{"compound": "ZnAl2GeO6", "space_group": "P-6m2", "method": "LAK", "calculated band gap [eV]": 0.00}
{"compound": "InAlPAs", "space_group": "P3m1", "method": "GW (G₀W₀@PBE)", "calculated band gap [eV]": 1.56}